Calculated properties

formula; system; method; remark; electron energy at the ionization cross section maximum [eV]
gaseous BHEt; name: ethylhydridoboron; binary-encounter-Bethe (BEB) theory on G0W0 levels//ωB97X-D3(BJ); not checked against measurements; 68
gaseous SF6; name: sulfur hexafluoride; binary-encounter-Bethe (BEB) theory on G0W0 levels//ωB97X-D3(BJ); not checked against measurements; 123